First-principles data

Cs2SrP2O7 (C2/c, no. 15); r2SCAN meta-GGA; d_NN(P–O): 1.52 Å; d_NN(Sr–O): 2.49 Å; d_NN(Cs–O): 3.04 Å
SrZnOTe (P63mc, no. 186); r2SCAN meta-GGA; d_NN(Zn–O): 1.89 Å; d_NN(Sr–O): 2.48 Å; d_NN(Zn–Te): 2.65 Å
CaSn2S3 (P-3m1, no. 164); r2SCAN meta-GGA; d_NN(Ca–S): 2.86 Å; d_NN(Sn–S): 2.91 Å
BiU2N2 (I4/mmm); r2SCAN meta-GGA; d_NN(U–N): 2.26 Å; d_NN(Bi–U): 3.45 Å